{"formula": "In3Ga4P6As", "sg": "R3m", "case": "-3% biaxial strain in the (0001) plane", "xc": "MACE-MPA-0+D3(BJ) (machine-learned potential)", "ΔE vs. the undeformed cell [meV atom⁻¹]": 20.06, "half-trace of the in-plane stress tensor (compression negative) [GPa]": -4.812}
{"formula": "orthorhombic magnesium orthosilicate (Mg2SiO4)", "sg": "Cmc2_1", "case": "biaxially strained by +2.4% in the (001) plane", "xc": "PBEsol", "ΔE vs. the undeformed cell [meV atom⁻¹]": 10.56, "half-trace of the in-plane stress tensor (compression negative) [GPa]": 7.567}
{"formula": "monoclinic Ag2HgCl2Br2", "sg": "C2", "case": "shear strain of +3.38% between the [001] and [010] directions", "xc": "MACE-MPA-0 (machine-learned potential)", "ΔE vs. the undeformed cell [meV atom⁻¹]": 0.688, "shear stress τ [GPa]": 0.197}
{"formula": "monoclinic GaB3Sb2As2", "sg": "Cm", "case": "uniaxial strain ∥ [010]: +2%", "xc": "SOGGA", "ΔE vs. the undeformed cell [meV atom⁻¹]": 2.565, "uniaxial tensile stress (negative in compression) [GPa]": 1.085}
{"formula": "tetragonal In4N2PAs", "sg": "I-4", "case": "biaxially strained by +3% in the (001) plane, cell otherwise fixed", "xc": "HSE06", "ΔE vs. the undeformed cell [meV atom⁻¹]": 22.73, "half-trace of the in-plane stress tensor (compression negative) [GPa]": 5.174}
{"formula": "hexagonal zinc telluride (ZnTe)", "sg": "P6_422", "case": "biaxially strained by +2.4% in the (11-20) plane", "xc": "bond-order (force field)", "remark": "doubtful: it relaxed to a cell whose proportions differ from the given one's by over 8%", "ΔE vs. the undeformed cell [meV atom⁻¹]": 8.850, "half-trace of the in-plane stress tensor (compression negative) [GPa]": 2.354}
{"formula": "Mg2Zn2STe3", "sg": "Pmm2", "case": "+2% uniaxial strain along [100]", "xc": "r2SCAN", "ΔE vs. the undeformed cell [meV atom⁻¹]": 1.873, "uniaxial tensile stress (negative in compression) [GPa]": 1.042}
{"formula": "geikielite (magnesium titanate)", "sg": "R-3", "case": "uniaxial strain ∥ [0001]: -1.5%", "xc": "rigid-ion Morse (force field)", "ΔE vs. the undeformed cell [meV atom⁻¹]": 1.796, "uniaxial tensile stress (negative in compression) [GPa]": -3.617}
{"formula": "monoclinic Ge2S3Se", "sg": "Pm", "case": "biaxially strained by -1% in the (100) plane", "xc": "r2SCAN+rVV10", "ΔE vs. the undeformed cell [meV atom⁻¹]": 2.604, "half-trace of the in-plane stress tensor (compression negative) [GPa]": -2.060}
{"formula": "cubic Cs2LiAlCl6", "sg": "Fm-3m", "case": "biaxially strained by +1.5% in the (111) plane", "xc": "r2SCAN", "ΔE vs. the undeformed cell [meV atom⁻¹]": 1.975, "half-trace of the in-plane stress tensor (compression negative) [GPa]": 0.791}
{"formula": "tetragonal InAlP2", "sg": "P-4m2", "case": "biaxially strained by +1.5% in the (110) plane, cell otherwise fixed", "xc": "GFN1-xTB (tight binding)", "ΔE vs. the undeformed cell [meV atom⁻¹]": 4.849, "half-trace of the in-plane stress tensor (compression negative) [GPa]": 2.104}
{"formula": "Ir2CoNi", "sg": "C2/m", "case": "-0.75% uniaxial strain along [100]", "xc": "MACE-MPA-0 (machine-learned potential)", "ΔE vs. the undeformed cell [meV atom⁻¹]": 0.946, "uniaxial tensile stress (negative in compression) [GPa]": -3.134}
{"formula": "trigonal In2AlN3", "sg": "P-3m1", "case": "biaxially strained by +1.6% in the (0001) plane", "xc": "PET-MAD-S 1.6 (machine-learned potential)", "ΔE vs. the undeformed cell [meV atom⁻¹]": 8.407, "half-trace of the in-plane stress tensor (compression negative) [GPa]": 7.334}
{"formula": "delta′-dititanium nitride", "case": "biaxially strained by -2% in the (100) plane", "xc": "GFN1-xTB (tight binding)", "ΔE vs. the undeformed cell [meV atom⁻¹]": 4.640, "half-trace of the in-plane stress tensor (compression negative) [GPa]": -3.598}
{"formula": "trigonal Ga3P2As", "sg": "P3m1", "case": "biaxially strained by +3% in the (0001) plane, cell otherwise fixed", "xc": "PBEsol", "ΔE vs. the undeformed cell [meV atom⁻¹]": 20.51, "half-trace of the in-plane stress tensor (compression negative) [GPa]": 5.206}
{"formula": "tetragonal Pb2SeTe", "sg": "P4/nmm", "case": "biaxially strained by +1.6% in the (001) plane", "xc": "GFN1-xTB (tight binding)", "ΔE vs. the undeformed cell [meV atom⁻¹]": 12.56, "half-trace of the in-plane stress tensor (compression negative) [GPa]": 4.266}
{"formula": "cubic Pd3Zn", "sg": "Pm-3m", "case": "biaxially strained by -1.5% in the (001) plane", "xc": "PET-OMAD-S (machine-learned potential)", "ΔE vs. the undeformed cell [meV atom⁻¹]": 1.398, "half-trace of the in-plane stress tensor (compression negative) [GPa]": -1.071}
{"formula": "Mg2Cd3SeTe4", "sg": "R3m", "case": "+0.8% biaxial strain in the (10-10) plane", "xc": "r2SCAN", "ΔE vs. the undeformed cell [meV atom⁻¹]": 0.817, "half-trace of the in-plane stress tensor (compression negative) [GPa]": 0.489}
{"formula": "cooperite (platinum(II) sulfide)", "case": "ε = -1.5% along [100], all other strain components zero", "xc": "CHGNet 0.3.0 (machine-learned potential)", "ΔE vs. the undeformed cell [meV atom⁻¹]": 1.070, "uniaxial tensile stress (negative in compression) [GPa]": -1.150}
{"formula": "gamma-TeO2", "sg": "P212121", "case": "-3.6% uniaxial strain along [100]", "xc": "MS0", "ΔE vs. the undeformed cell [meV atom⁻¹]": 3.998, "uniaxial tensile stress (negative in compression) [GPa]": -1.930}
{"formula": "CdZnSi2As4", "sg": "I-4", "case": "+2% biaxial strain in the (100) plane", "xc": "r2SCAN", "ΔE vs. the undeformed cell [meV atom⁻¹]": 6.144, "half-trace of the in-plane stress tensor (compression negative) [GPa]": 2.119}
{"formula": "trigonal TaNb5S6", "sg": "P-31m", "case": "biaxially strained by +3% in the (0001) plane", "xc": "MACE-MPA-0 (machine-learned potential)", "ΔE vs. the undeformed cell [meV atom⁻¹]": 24.01, "half-trace of the in-plane stress tensor (compression negative) [GPa]": 8.034}
{"formula": "trigonal GaBP2", "sg": "P3m1", "case": "biaxially strained by +2.4% in the (10-10) plane", "xc": "r2SCAN", "ΔE vs. the undeformed cell [meV atom⁻¹]": 15.56, "half-trace of the in-plane stress tensor (compression negative) [GPa]": 6.352}
{"formula": "trigonal InMnGaF6", "sg": "P312", "case": "biaxially strained by +3% in the (0001) plane, cell otherwise fixed", "xc": "PET-OMat-S (machine-learned potential)", "ΔE vs. the undeformed cell [meV atom⁻¹]": 10.38, "half-trace of the in-plane stress tensor (compression negative) [GPa]": 3.047}
{"formula": "orthorhombic Cu6SnWSe4S4", "sg": "Imm2", "case": "biaxially strained by +2.4% in the (010) plane", "xc": "PBEsol", "ΔE vs. the undeformed cell [meV atom⁻¹]": 7.204, "half-trace of the in-plane stress tensor (compression negative) [GPa]": 2.311}
{"formula": "monoclinic Pb5SnTe6", "sg": "C2/m", "case": "biaxially strained by +0.75% in the (100) plane", "xc": "PBEsol", "ΔE vs. the undeformed cell [meV atom⁻¹]": 0.724, "half-trace of the in-plane stress tensor (compression negative) [GPa]": 0.464}
{"formula": "half-Heusler ZrPtSn", "case": "uniaxial strain ∥ [001]: -1.5%", "xc": "BEEF-vdW", "ΔE vs. the undeformed cell [meV atom⁻¹]": 2.165, "uniaxial tensile stress (negative in compression) [GPa]": -2.097}
{"formula": "rhombohedral cesium hexafluoroiodate(V) (CsIF6)", "sg": "R-3", "case": "biaxially strained by -2% in the (10-10) plane", "xc": "r2SCAN", "ΔE vs. the undeformed cell [meV atom⁻¹]": 1.595, "half-trace of the in-plane stress tensor (compression negative) [GPa]": -0.709}
{"formula": "trigonal Sn6STe5", "sg": "P-3m1", "case": "biaxially strained by -1.5% in the (10-10) plane", "xc": "r2SCAN", "ΔE vs. the undeformed cell [meV atom⁻¹]": 3.371, "half-trace of the in-plane stress tensor (compression negative) [GPa]": -1.144}
{"formula": "rhombohedral SnSiGe2", "sg": "R3m", "case": "biaxially strained by +3% in the (0001) plane", "xc": "GFN1-xTB (tight binding)", "ΔE vs. the undeformed cell [meV atom⁻¹]": 15.84, "half-trace of the in-plane stress tensor (compression negative) [GPa]": 3.170}
{"formula": "LaLiSTe", "sg": "R-3m", "case": "+1.5% biaxial strain in the (10-10) plane", "xc": "r2SCAN+SOC", "ΔE vs. the undeformed cell [meV atom⁻¹]": 2.543, "half-trace of the in-plane stress tensor (compression negative) [GPa]": 0.957}
{"formula": "monoclinic MgCd2Zn4O7", "sg": "Cm", "case": "biaxially strained by -1% in the (001) plane", "xc": "r2SCAN", "ΔE vs. the undeformed cell [meV atom⁻¹]": 1.651, "half-trace of the in-plane stress tensor (compression negative) [GPa]": -2.532}